Calculated properties

A surface Ge atom (bonded to 3 Si, and to C of the adsorbate; 1.9 Å below the adsorbate-free surface's top heavy atom) beside reacted GaEt3 (split into C4H10ClGa (with Cl from the slab, on Cl) and C2H5 (on Ge)) on Cl-terminated Si0.5Ge0.5(100)-(2×1) (one Cl per dimer atom) (areal coverage of 0.82 per square nanometer) was studied in HSE06 ΔSCF on r²SCAN+rVV10 geometries (remark: its lab check passed, but had no case like this; one random arrangement of the alloy; a 3p hole stands in for the 3d one; other products may be lower), where its Ge 3d5/2 BE (vs. E_vac of the adsorbate-free surface, one-point calibration to experiment) equals 35.14 eV and its germanium 3d5/2 core-electron binding energy shift (ΔCEBE) from the same level in the substrate equals 0.02 eV. An ordered monolayer of the alkyne C20H38 (R-C≡CH → RCC* + ½ H2, R = octadecyl) on unmodified cobalt (0001) (2-molecule cell, 5.44 molecules/nm²) was studied in BEEF-vdW on rev-vdW-DF2 geometries (remark: not checked against measurements), where its reaction energy per molecule relative to the uncoated surface and gas-phase molecules (negative = favorable) equals -2.31 eV and its bare-substrate work function equals 5.14 eV. Within transition-state theory on RPBE with r²SCAN+rVV10's prefactor, an isolated Cu adatom at the A step of stepped Re(0001) (square microfacet) (remark: the same calculation in r2SCAN+rVV10 missed its lab check on barriers; the prefactor is assumed, and may be tenfold off) is found to have a step-down rate per path via exchange with a step-edge atom at 25 °C of 0.0018 s⁻¹, a step-down rate per path via exchange with a step-edge atom at 100 °C of 2.0 s⁻¹, a step-down rate per path via exchange with a step-edge atom at 250 °C of 5700 s⁻¹ and a step-down rate per path via exchange with a step-edge atom at 400 °C of 470000 s⁻¹. Within transition-state theory with Eckart tunneling on ωB97M-V//ωB97X-D3(BJ), the gas-phase ligand exchange NiCp(NO) + AlCl3 → NiCl(NO) + AlCpCl2 (remark: not checked against measurements; in ωB97M-V at 300 °C it's limited by the products' separation, so only an upper bound; spin-contaminated; one step's saddle wasn't found in DFT; overstated, as the saddle lies below the reactants) is found to have a log₁₀ of the rate coefficient in cm³ molecule⁻¹ s⁻¹ at 100 °C in the high-pressure limit of -20.4, a log₁₀ of the rate coefficient in cm³ molecule⁻¹ s⁻¹ at 200 °C in the high-pressure limit of -17.8, a log₁₀ of the rate coefficient in cm³ molecule⁻¹ s⁻¹ at 300 °C in the high-pressure limit of -16.1 and a log₁₀ of the rate coefficient in cm³ molecule⁻¹ s⁻¹ at 400 °C in the high-pressure limit of -14.9. N on O's site next to Sn on Hf's site in monoclinic HfO2 (space group P21/c) (charge +1, on the O site with 3 Hf at 2.04 to 2.14 Å) was studied in DFT-r2SCAN, where its Bader charge of one Hf atom 2.8 Å from the defect center equals 2.58 e, its Bader charge of one Hf atom 3.0 Å from the defect center equals 2.62 e, its Bader charge of one O atom 3.2 Å from the defect center equals -1.34 e, its Bader charge of one O atom 3.3 Å from the defect center equals -1.35 e, its O Bader charge (mean of 3 atoms, 3.6 Å from defect centre) equals -1.33 e and its Bader charge of one O atom 3.7 Å from the defect center equals -1.31 e. Within optB88-vdW on rev-vdW-DF2 geometries, an ordered monolayer of the alkyne C8H6 (R-C≡CH → RCC* + ½ H2, R = phenyl) on unmodified iridium (111) (2-molecule cell, 4.49 molecules/nm²) (remark: not checked against measurements; noisy by about 0.05 eV) is found to have a bare-substrate work function of 5.78 eV. The etch step *RuCl + *Cl → RuCl2(g) (the Ru is an adatom, and takes Cl from the terrace) on RuAl(110) with a terrace Cl coverage of 4.0 nm⁻² (periodic surface cell, 1.00 nm² in area) was studied in rev-vdW-DF2//r²SCAN+rVV10 (remark: not checked against measurements; its electronic state is in doubt; r2SCAN+rVV10's magnetism here may be an artefact; the open-shell product is less sure; the product is barely a minimum), where its desorption energy (E_des) of the gas-phase product equals 4.36 eV. A substitutional Be impurity at the Al site next to an As-site vacancy in zincblende aluminum arsenide (space group F-43m) (charge 0, C3v symmetry, local vibrational mode: the 2nd highest of 2, in a phonon gap) was studied in PBEsol at r²SCAN's lattice (remark: its lab check passed, but had no case like this), where its harmonic vibrational frequency (64-site supercell, single k-point) equals 251 cm^-1. Within DFT-HSE06, interstitial C near the a-Al2O3/a-InGaZn4O7 interface (0.1 Å into the amorphous Al2O3 from interface 2, bonded to 2 O + 1 Zn at charge +3, bonded to 1 Ga + 1 O + 1 Zn at charge 0) (remark: one site in one model; one charge is only metastable; includes a wider rearrangement of the stack; this method missed its lab check) is found to have a Franck–Condon (vertical) transition level from charge 0 to +1, above E_v of a-InGaZn4O7 of 1.66 eV, an ionic relaxation energy in charge state +1 after a vertical transition from charge state 0 of 1.17 eV and a ΔQ = (Σ m_i ΔR_i²)^½ between charge states +1 and 0 of 4.2 amu^½ Å. Within DFT-r2SCAN, a C vacancy with added H near the interface of SiO2 on the polar faces of 4H-SiC (3.8 Å into the 4H-SiC from interface 1, the Si face, (0001), of 4H-SiC against SiO2) (remark: one site in one model; not checked against measurements) is found to have a reaction energy ΔE for passivation with H2 molecules as the atom reservoir (ΔE < 0 if exothermic, E_F at midgap in 4H-SiC) of -0.43 eV. Within r²SCAN-D4//ωB97X-D3(BJ), the gas-phase dissociative ionization e⁻ + SbH2(NEt2) → SbH(NEt2)⁺ + H + 2 e⁻ (remark: not checked against measurements) is found to have a thermochemical threshold at 0 K of 9.08 eV. A substitutional As impurity at the Si site next to a substitutional Cl impurity at the C site in 4H-silicon carbide (space group P6_3mc) (4H polytype, charge +1, spin 1/2, on the hexagonal site of C and the hexagonal site of Si, about Cs symmetry, nucleus: Si with 3 C at 1.83 Å and 1 Cl at 2.45 Å, with the most spin) was studied in r²SCAN on HSE06 geometries (remark: the isotropic part lacks core polarization), where its ²⁹Si isotropic hf coupling (A_xx + A_yy + A_zz)/3 equals -116 MHz and its axial component b of the ²⁹Si hyperfine tensor (A∥ = a + 2b) equals -42.2 MHz. Within DFT-PBEsol, the band of the Si-O stretch of OH bonded to Si (2 modes per cell) at the reacting site before the step O-Ru(EtCp)* + N2H4 → O-Ru(NHNH2)* + EtCpH (earlier: Ru(EtCp)(dmpd) binds at O-H and loses dmpd as Hdmpd; dmpd = 2,4-dimethylpentadienyl) on α-cristobalite SiO2(101) with 4.9 single silanols per nm² (1.6 nm² cell) (remark: another conformer than in r2SCAN+rVV10) is found to have a mean bond distance of the stretching bonds of 1.640 angstrom. A substitutional Cr impurity at the Hf site in HfN (hafnium nitride) (space group Fm-3m) was studied in optB86b-vdW on r²SCAN geometries (remark: not checked against measurements), where its defect formation energy of dissolved Cr, chemical potentials fixed by bulk Cr and bulk Hf equals 3.13 eV. An O atom (bonded to 2 In, 1 Ga and 1 Zn; 3.35 Å from the defect) at an O vacancy with one H 3.5 Å away (charge -1; as H on metal; the missing O was bonded to 2 In and 1 Zn; the metals nearest to the vacant site are In at 1.6 Å, Zn at 1.7 Å, Zn at 1.8 Å, In at 3.6 Å and Zn at 4.0 Å) in amorphous In-Ga-Zn oxide (In:Ga:Zn = 2:1:2) was studied in LAK on r²SCAN geometries (remark: such values missed their lab check; a learned potential made the glass; metals trap two of the electrons, and in HSE06 such forms are almost never as stable as charge +1), where its ¹⁷O C_Q equals 2.19 MHz. gaseous Ir(CO)(NO) (name: carbonyl(nitrosyl)iridium) was studied in binary-encounter-Bethe (BEB) theory on G0W0 levels//ωB97X-D3(BJ) (remark: not checked against measurements), where its total electron-impact ionization cross section at 10 eV equals 0.333 Å², its total electron-impact ionization cross section at 12 eV equals 1.39 Å², its total electron-impact ionization cross section at 15 eV equals 2.87 Å², its total electron-impact ionization cross section at 20 eV equals 5.34 Å², its total electron-impact ionization cross section at 30 eV equals 9.09 Å² and its total electron-impact ionization cross section at 50 eV equals 12.3 Å².